- monoclinic RbLiMg₃O₄ in Cm, monoclinic: DFT-HSE06 mean distance from the Rb site to its 2 nearest neighbours 2.882 Å